DFT results

Compound; Space group; Case; Theory; Remark; Result
Ru(0001) with one hcp-bound O atom per four top-layer Ru atoms (2×2 periodicity); -; "surface Ru atom (bonded to H and 9 Ru, and to B of the adsorbate; 1.2 Å below the adsorbate-free surface's top heavy atom; one of 2 alike) beside reacted BH3 (split into BH2 (on O and Ru) and H (on Ru)), at a coverage of 0.99/nm²"; r2SCAN on r2SCAN+rVV10 geometries; other products may be lower; "Bader charge of Ru (ground state) 0.04 e; Bader charge of Ru (with the core hole, counting its charge) -0.26 e; range of the initial-state Ru 3d5/2 shifts over the like atoms (highest less lowest) 0.20 eV"
Si; Fd-3m, No. 227; Al on an interstitial site at the Shockley partial with a 90° angle between Burgers vector and dislocation line, Burgers vector 1/6⟨112⟩, line along ⟨110⟩, glide plane (111), core structure: glide set, with the double-period reconstruction, one defect per 15.4 Å of line; dielectric-dependent r2SCAN hybrid on r2SCAN geometries; the same calculation in r2SCAN missed its lab check; binding energy to the dislocation (positive if they attract, charge +1) 1.12 eV